{"compound": "Zn3WN4", "space_group": "I-42m", "system": "-3% biaxial strain in (100), no Poisson relaxation", "method": "PET-OMat-S (machine-learned potential)", "strain energy per atom [meV per atom]": 22.79, "mean in-plane stress σ_∥ (positive = tensile) [GPa]": -10.33}
{"compound": "BeHg2Te3", "space_group": "Cmc21", "method": "MACE-MPA-0+D3(BJ) (machine-learned potential)", "isotropic shear modulus μ (Hill approximation) [GPa]": 16.51, "polycrystalline Young's modulus (Hill) [GPa]": 44.38, "isotropic Poisson ratio (VRH)": 0.344, "longitudinal sound speed in the polycrystalline material [km/s]": 3.091, "shear sound speed (polycrystalline) [km/s]": 1.505, "Debye characteristic temperature from elastic data [K]": 161.8}
{"compound": "RbK2ReO4", "space_group": "I-4", "system": "+1.6% biaxial strain in the (001) plane, other dimensions held", "method": "r²SCAN", "lowest zone-centre optic mode frequency (negative when imaginary) [cm-1]": 79.01}
{"compound": "V6RuMo", "space_group": "Amm2", "method": "GGA-PBEsol", "V/N [Å³ per atom]": 13.2}
{"compound": "RbTcF6", "space_group": "Fm-3m", "system": "+2% biaxial strain in the (110) plane", "method": "PET-OMat-S (machine-learned potential)", "lowest zone-centre optic mode frequency (negative when imaginary) [cm-1]": 28.37}
{"compound": "NaCl-type LaO", "system": "-1.5% equibiaxial strain in (001)", "method": "r²SCAN", "D(E) averaged from about 0.2 eV below to about 0.2 eV above E_F [states/eV per atom]": 0.488, "mean carrier speed at the Fermi energy [10⁵ m/s]": 7.234, "ħω_p (directional average) [eV]": 6.781, "ab-plane unscreened plasma frequency [eV]": 6.819, "ħω_p,c [eV]": 6.703, "direction-averaged ρλ [10⁻¹⁶ Ω m²]": 8.629}
{"compound": "Pd6CuAu2Zn3", "space_group": "Cmmm", "system": "under 10 GPa pressure", "method": "GGA-PBEsol", "D(E) averaged from about 0.4 eV below to about 0.4 eV above E_F [states/eV per atom]": 0.284}
{"compound": "TiRh5", "space_group": "Cmmm", "system": "under 15 GPa pressure", "method": "WC", "calculated E_g [eV]": 0.00}
{"compound": "Zr2AuZn", "space_group": "P4/mmm", "method": "mBEEF", "D(E) averaged from about 0.2 eV below to about 0.2 eV above E_F [states/eV per atom]": 0.957, "mean carrier speed at the Fermi energy [10⁵ m/s]": 3.683}
{"compound": "InAl5N6", "space_group": "P31m", "method": "GGA-PBEsol", "formation energy per atom [eV/atom]": -1.25}
{"compound": "RuCo2Ni2", "space_group": "R-3m", "system": "+0.8% equibiaxial strain in (0001)", "method": "r²SCAN", "length of lattice vector a [Å]": 2.556, "cell length c [Å]": 30.53, "density [g/cc]": 9.698, "mean nearest-neighbour (NN) spacing [Å]": 2.484, "smallest first-neighbour distance of ruthenium [Å]": 2.556, "distance from Ru to its farthest first-shell neighbor [Å]": 2.576}
{"compound": "Ta2NbMo3", "space_group": "R-3m", "system": "at the lattice parameters of Hf2NbMo3", "method": "HSEsol+SOC", "D(E) averaged from about 0.2 eV below to about 0.2 eV above E_F [states/eV per atom]": 0.524}
{"compound": "ZnInPS", "space_group": "R3m", "system": "at the lattice parameters of ZnGaPS", "method": "r²SCAN", "lowest zone-centre optic mode frequency (negative when imaginary) [cm-1]": 41.40, "mean electronic dielectric constant ε_∞": 7.149, "directionally averaged long-wavelength refractive index": 2.674}
{"compound": "Rh3Ir", "space_group": "Pm-3m", "system": "-3% uniaxial strain along [001]", "method": "optB88-vdW", "D(E) averaged from about 0.2 eV below to about 0.2 eV above E_F [states/eV per atom]": 1.335, "mean carrier speed at the Fermi energy [10⁵ m/s]": 4.875, "strain energy per atom [meV per atom]": 13.44, "uniaxial stress (tension positive) [GPa]": -9.956}
{"compound": "Ti2Ru2C3N", "space_group": "Cmmm", "method": "GGA-PBEsol", "formation energy per atom [eV/atom]": -0.21}
{"compound": "W2NbCN2", "space_group": "Imm2", "method": "GGA-PBEsol", "D(E) averaged from about 0.4 eV below to about 0.4 eV above E_F [states/eV per atom]": 0.348, "isotropic shear modulus μ (Hill approximation) [GPa]": 150.3, "polycrystalline Young's modulus (Hill) [GPa]": 391.0, "isotropic Poisson ratio (VRH)": 0.300, "longitudinal sound speed in the polycrystalline material [km/s]": 6.464, "shear sound speed (polycrystalline) [km/s]": 3.454}
{"compound": "GdFe2", "space_group": "F-43m", "method": "PBEsol+DMFT", "largest lasting magnetic moment of any d shell in the paramagnetic regime [μ_B]": 1.183, "maximum short-time (τ = 0) d-shell moment [μ_B]": 2.105, "quasiparticle mass enhancement": 2.593}
{"compound": "Mg4SeTe3", "space_group": "Pm", "method": "r²SCAN", "mean Mg-site bond distance (CN = 4) [Å]": 2.746}
{"compound": "IrAlS", "space_group": "Pmn21", "method": "SOGGA", "formation energy per atom [eV/atom]": -0.53}
{"compound": "WTiMo2S8", "space_group": "P-6m2", "method": "rev-vdW-DF2", "D(E) averaged from about 0.4 eV below to about 0.4 eV above E_F [states/eV per atom]": 0.142}
{"compound": "Ta2Ti2GeSi", "space_group": "P4mm", "system": "on the lattice of Ta2V2GeSi", "method": "HSE", "D(E) averaged from about 0.2 eV below to about 0.2 eV above E_F [states/eV per atom]": 0.405}
{"compound": "Cd2Zn2S3Se", "space_group": "Cmm2", "method": "BEEF-vdW", "formation energy per atom [eV/atom]": -0.73}
{"compound": "CaNi2AgZn2", "space_group": "P-3m1", "method": "HSE03", "V/N [Å³ per atom]": 17.0}
{"compound": "IrSeF", "space_group": "R3m", "method": "PET-MAD-S 1.6+D3(BJ) (machine-learned potential)", "V/N [Å³ per atom]": 17.3}